At the DFT-LDA level, a neutral S self-interstitial in Sn₆S₃SeTe₂ [P1̄, #2] (supercell size: 24 atoms, reference: pure elements) shows a formation energy E_f of 1.6 eV.